{"formula": "CuAu-type In₀.₅Ga₀.₅As", "case": "Sb_Ga, spin-polarized, total moment 0 μB at charge state +2 and 1 μB at charge state +1", "xc": "HISS + one-dimensional multiphonon theory with HSE06 coupling", "remark": "other routes probably dominate; such values missed their lab check badly, and real capture can be far faster", "direct nonradiative multiphonon hole capture cross section at T = 300 K, initial charge state +1 [cm²]": 1.4e-20}
{"formula": "reaction Ru(cyclo[CH2CHCHCHCHCH])* → Ru* + cyclo[CH2CHCHCHCHCH]* on Ru(0001) precovered with 3.9 CO per nm²", "case": "1.02 nm² of surface per periodic cell", "xc": "RPBE//rev-vdW-DF2", "remark": "the clean surface's value is doubtful; DFT didn't follow the whole path; it binds differently on the clean surface", "transition-state destabilisation relative to the clean surface, both energies referenced to the gas (positive = less stable) [eV]": 0.63}
{"formula": "aluminium nitride (AlN)", "case": "Hf_Al, charge -1, spin 1, about Cs symmetry, nucleus: Al with 4 N at 1.84 to 1.91 Å, 5.25 Å from the atom with the most spin", "xc": "HSE06", "remark": "the ground state is unsure; the isotropic part lacks core polarization", "²⁷Al principal hyperfine constant A_ii (smallest in magnitude) [MHz]": 31.0, "aluminum-27 A-tensor principal value ranked second by magnitude [MHz]": 31.4, "²⁷Al principal hyperfine constant A_ii (largest in magnitude) [MHz]": 35.6}
{"formula": "(Ca, Sn) co-doped layered hexagonal AlN with 8.33% Ca and 8.33% Sn on the cation sites, layers held flat", "case": "stress-free, Al₄₀Ca₄Sn₄N₄₈ SQS supercell, one configuration", "xc": "PBEsol", "remark": "not checked against measurements", "ΔE vs. wurtzite (B4) [meV per formula unit]": 203.4}
{"formula": "gaseous NbF5(NHMe2)", "case": "name: (dimethylamine)pentafluoroniobium", "xc": "ωB97X-D3(BJ)", "largest angle subtended at Nb by F and N [°]": 176}
{"formula": "monoclinic zirconium(IV) oxide", "sg": "P2₁/c", "case": "Mn_Zr, spin-polarized, total moment 4 μB at charge state -1 and 5 μB at charge state -2", "xc": "r²SCAN", "remark": "the host also self-traps holes; such barriers missed their lab check, and real ones can be far lower", "Marcus hole-capture barrier, q = -2 [eV]": 0.23}
{"formula": "reaction C2* → 2 C* on Al/Cu-terminated θ-CuAl2(101)", "xc": "harmonic transition-state theory on RPBE//rev-vdW-DF2", "remark": "the surface itself rearranges", "log10(k_f/s⁻¹) at 200 °C": -3.9, "log10(k_f/s⁻¹) at 300 °C": -1.0, "log10(k_f/s⁻¹) at 400 °C": 1.1, "log10(k_rev/s⁻¹) at 300 °C, per site at unit coverages": 0.1}
{"formula": "iridium (Ir)", "sg": "Fm3̄m", "case": "random distribution of V on the Ir sublattice, 12.0 defects per 100 lattice sites", "xc": "PBEsol", "typical nearest-neighbour V–V separation [Å]": 2.80, "typical separation of V from its nearest Ir neighbour [Å]": 2.62, "typical nearest-neighbour Ir–Ir separation [Å]": 2.66}
{"formula": "iron disilicide (FeSi₂)", "sg": "P4/mmm", "case": "disorder due to antisite defects, chemical long-range order 0.74 (1 ordered, 0 random), spin-polarized from a ferromagnetic start", "xc": "r²SCAN on PBEsol geometries", "remark": "not fully relaxed; this functional tends to overestimate metals' moments", "magnetic moment magnitude averaged over atoms [μ_B]": 0.20, "maximum absolute atomic magnetic moment [μ_B]": 2.66}
{"formula": "amorphous In-Ga oxide (In:Ga = 1:1)", "case": "O atom (bonded to 2 In and 1 Ga; 2.69 Å from the defect) (the lower in coupling of 2 such) at an O vacancy holding two H (charge 0; as two H on metals; the missing O was bonded to 3 In and 1 Ga; nearest metals In at 1.9 Å, In at 2.1 Å, Ga at 2.4 Å, In at 2.5 Å and In at 3.9 Å)", "xc": "HSE06 on r²SCAN geometries", "remark": "such values missed their lab check; a learned potential made the glass", "C_Q(¹⁷O) [MHz]": 4.64}
{"formula": "MgSiO₃ glass", "case": "reaction Si-O + HBr → Si-Br + H-O of one molecule with one Si-O bond, at one 1.66 Å bond picked for a low transition state and for a low product, with the attacked Si bonded to 4 O, and the leaving O to 1 Si and 2 Mg at angles of 93° and 115° to the bond", "xc": "PBE0-D3(BJ) on r²SCAN+rVV10 geometries", "remark": "a learned potential made the glass", "calculated supercell bandgap at the Γ point prior to insertion of the molecule [eV]": 5.90}
{"formula": "β-Ga2O3", "sg": "C2/m", "case": "Ca on Ga's site next to Zr on Ga's site, in its lowest form at each charge", "xc": "HSE06", "remark": "the supercell may bias an open shell's anisotropy; it may have changed its form; not checked against measurements", "formation energy at -2% (001) biaxial strain relative to the unstrained crystal, charge state +1, Fermi level at the valence band maximum [meV]": 647}